Task: estimate the PBEsol result for Si: the Si(001) surface with 3 O added, structure 285c70.
Answer: net change in energy since the start -4.14 eV